DFT results

formula; symmetry; case; functional; remark; result
a-InGaZnO₄ at a low density of 5.53 g/cm³; -; "Zn atom (bonded to 4 O; 2.50 Å from the defect) at interstitial H (charge -1; as a hydroxyl; nearest metals Zn at 2.4 Å, Zn at 2.5 Å, Zn at 2.6 Å, In at 3.3 Å and Ga at 3.4 Å)"; LAK on r2SCAN geometries; "such values missed their lab check; a learned potential made the glass; it may ionize in a larger cell; metals trap two of the electrons, and in HSE06 such forms are almost never as stable as charge +1; includes a lasting rearrangement of the glass"; quadrupole coupling C_Q of ⁶⁷Zn 22.2 MHz
otherwise H-covered Si(110); -; band of the antisymmetric Si-H stretch of SiH2 bonded to C and Si (one mode per cell) at the reacting site before the step SiH2CH3* → SiH* + CH4(g) (at two bonded surface atoms (Si-SiH2CH3 and Si-H)), 1.3 nm² cell; rev-vdW-DF2; not checked against measurements; infrared intensity (per cell, field normal to the surface) 0.0 km/mol
SiH₄/chlorinated m-HfO₂(1̄11) with 2.3 terminal + 6.9 bridging Cl nm⁻²; -; intact molecule, surface coverage 0.76 nm^-2; rev-vdW-DF2//r2SCAN+rVV10; not checked against measurements; adsorption energy (negative if bound) -0.18 eV
α-cristobalite SiO₂ (101) with silanol number αOH = 4.9 nm⁻² (single silanols); -; "surface O atom (bonded to Si, and to Y of the adsorbate; level with the adsorbate-free surface's top heavy atom; one of 2 alike) beside the adsorbed product of the step Y-O-H* + HfCl4 → Y-O-HfCl3* + HCl (earlier: YCp3 binds at O-H and loses Cp as CpH, then H2O replaces the grafted group's Cp with OH, releasing CpH (twice)), surface coverage 0.61 nm⁻²"; PBEsol ΔSCF on r2SCAN+rVV10 geometries; "its lab check passed, but had no case like this; one OH had gained or lost an atom beforehand, which the equation doesn't show; the product may have lower forms"; "core-level O 1s binding energy (from the vacuum level of the adsorbate-free surface, calibrated to one measured line) 536.17 eV; core-level O 1s binding-energy shift (relative to the substrate's own line) -1.77 eV"
O₂ on O-precovered Ru(0001) (quarter monolayer, hcp hollows, 2×2 periodicity); -; coverage 0.99 per nm², reacted: split into 2 × O (on Ru), 1 O-O bond opened; RPBE; "not checked against measurements; other products may be lower"; reactive adsorption energy from the gas (negative if exothermic) -3.84 eV
6-cation-layer free-standing (100) slab of C2/m θ-Al₂O₃; -; 2×1 slab with H₂O adsorbed on both sides, 1 per 33 Å² on each, indexed to a 11.8 × 2.9 × 5.6 Å cell; one-shot HSE06 on r2SCAN+rVV10 orbitals and geometries; "not checked against measurements; sensitive to the arrangement of H"; change in ionisation energy from the bare film (from the bulk band edge, mean of both faces) -1.27 eV
carbon; #227; nickel interstitial, neutral, defect concentration 1 × 10²⁰ cm⁻³; PBEsol (partly with r2SCAN force constants) + T-matrix and Boltzmann transport; "the same calculation in r2SCAN missed its lab check; from a small supercell, whose images affect the defect strongly"; "lattice thermal conductivity at 200 K 481 W/(m K); lattice thermal conductivity at 400 K 360 W/(m K); lattice thermal conductivity at 600 K 336 W/(m K)"
Re at the bcc Mo Σ13 (431)[1̄11] symmetric tilt boundary; -; substitutional at a Mo site 2.3 Å from the GB plane, one solute per 1.01 nm²; r2SCAN; this method missed its lab check; segregation energy from a substitutional site in bulk Mo (negative if bound) -0.13 eV
gas-phase ion-pair formation e⁻ + SnCl4(NCMe) → SnCl3(NCMe)⁺ + Cl⁻ + e⁻; -; NCMe: acetonitrile; PBE0-D3(BJ)//ωB97X-D3(BJ); not checked against measurements; thermochemical threshold energy at 0 K 6.57 eV